Simulation summary

formula, space group, system, method, computed energy gap [eV]
Nb5Cu4Si4, I4/m, -, DFT-PBE, 0.0
Ta3VC4, Pmmm, -, DFT-PBEsol, 0.0
tantalum monocarbide (TaC), P3m1, -, TPSS, 0.0
SrZrCo4As4, C2/m, FM ordering, DFT-PBEsol, 0.0
In3GaSe3S, P3m1, external pressure of 4 GPa, HSE06@PBE, 1.3
Ta3TiSe8, -, 2D form, DFT-PBEsol, 0.0
HfZr2Nb2N5, R3m, -, optB86b-vdW, 0.0
Mg3Cd3S5Se, P3m1, shear strain of +2.25% between the [1-100] and [11-20] directions, DFT-PBE, 1.6